Tl₅Se₂Br (#140) by HSE06 → calculated energy band gap 0.52 eV
Lu₂Nb₂CN₃ (#166) by PBE → calculated energy band gap 0.00 eV
YInF₆ (#148) by HSE06 → calculated energy band gap 8.26 eV
Li2ZnCl4 (Fd-3m) by r²SCAN → calculated energy band gap 4.95 eV
LuHfPt₂ (#59) by r2SCAN+rVV10 → calculated energy band gap 0.00 eV
PaO(PO4) (C2/c) by HSE06 → calculated energy band gap 5.02 eV
KCuSc₂Te₄ (#160) by r2SCAN+rVV10 → calculated energy band gap 0.23 eV
zinc-blende GaP (F-43m) by HSE06 → calculated energy band gap 2.29 eV; vs lab value: band gap 2.27 eV (zincblende, 300 K)